First-principles data

Crystal; Space group; Theory; Result
trigonal KZnLaH6; P3m1, trigonal; MACE-MPA-0 (machine-learned potential); "Hill shear modulus 34.41 GPa; VRH-averaged elastic modulus E 82.98 GPa; C11 98.04 GPa; C12 27.25 GPa; C13 24.34 GPa; C33 77.81 GPa"
rock-salt InN; Fm-3m, cubic; MACE-MPA-0 (machine-learned potential); "Hill shear modulus 94.09 GPa; VRH-averaged elastic modulus E 238.5 GPa; ΔE relative to the WZ phase 223.9 meV atom⁻¹; Poisson's ratio (Voigt–Reuss–Hill average) 0.267; polycrystalline longitudinal sound velocity 5.985 km s⁻¹; transverse elastic wave velocity in the polycrystal 3.373 km s⁻¹"